Computed values

compound, symmetry, system, functional, remark, M_tot per cell [μ_B], largest on-site spin moment [μ_B]
ScGa2AlO6, R3, "Zn substituting for Ga (site 2 of 2), 1 in 8", PBE, -, 0.999, 0.109
CdZnSiO4, I212121, "Sb(Si) defect, 1 out of 4", PBEsol, doubtful, 0.406, 0.052